Simulation summary

- hexagonal lanthanum oxide (P$\bar{3}$m1), Si$_{\mathrm{La}}$-O$_{\mathrm{i}}$ complex, charge +2, spin 1/2, about Cs symmetry, nucleus: La with 7 O at 2.34 to 2.77 Å, 4.77 Å from the atom with the most spin: HSE06 (remark: the isotropic part lacks core polarization) A$_{iso}$(¹³⁹La) 4.25 MHz, axial component T of the ¹³⁹La A-tensor (A∥ = a$_{iso}$ + 2T) 0.76 MHz